| Compound | Symmetry | System | Method | Remark | Result |
|---|---|---|---|---|---|
| ordered Hf$_{0.5}$Zr$_{0.5}$NbSn | Fmm2, #42 | - | PET-OMat-S (machine-learned potential) | - | elastic stiffness c44 32.98 GPa; Hill-averaged Poisson ratio 0.361; polycrystalline longitudinal sound velocity 4.389 km/s; shear sound speed (polycrystalline) 2.046 km/s; Debye temperature from elastic constants 247.5 K |
| Mg2In5Bi | Pbam | neutral In vacancy (site 1 of 3), 32-atom cell | HSEsol | - | electronic density of states near the Fermi level (within about 0.4 eV) 0.404 states/eV per atom |
| Lu2SnTe | I-42d | - | OFR2 | - | hole conductivity effective mass (directional harmonic mean) 0.480 mₑ |
| WFe5Al4 | P4/mmm | (101) surface, 11.3 Å film | DFT-PBEsol | - | electronic density of states near the Fermi level (within about 0.2 eV) 0.857 states/eV per atom; spin polarisation of the electronic states near the Fermi level -30.86 %; largest single-site spin moment (m$_{max}$) 2.659 μ_B |
| Pd$_2$AuCu$_2$ | C2/m, #12 | - | DFT-r2SCAN | - | formation energy per atom -0.12 eV per atom |
| SrAg$_2$Al$_2$ | P4/nmm, #129 | (110) surface, 4.4 Å film | HSE12s | - | E$_{vac}$ − E$_F$ 3.38 eV |
| PbHfO3 | C2/m | (110) surface, 11.2 Å film | DFT-HSE06 | - | specific surface energy 0.49 J/m² |
| SrScAs | I4/mmm, #139 | (100) surface, 8.7 Å film | r2SCAN+SOC | doubtful: it includes the strain energy of another functional's geometry | specific surface energy 0.84 J/m² |
| V$_2$MoAu | P4/nmm, #129 | (001) surface, 12.3 Å film | DFT-HSE06 | - | electronic density of states near the Fermi level (within about 0.2 eV) 0.529 states/eV per atom |
| HfTiS4 | P21 | (100) surface, 17.4 Å film | DFT-PBEsol | - | calculated E$_{gap}$ 0.37 eV |
| Fe5Co2Ni | R3m | Ag substituting for Fe (site 2 of 5), 1 in 20 | DFT-r2SCAN | - | cell length a 4.033 Å; lattice parameter c 19.82 Å; ⟨d$_{NN}$⟩ (dopant site, 8-fold coordination) 2.560 Å; relative change in volume per atom 1.504 % |
| Sc$_4$Cu$_5$Ag | Amm2, #38 | - | DFT-r2SCAN | - | mean Cu–neighbor distance (14 nearest neighbors) 2.950 Å |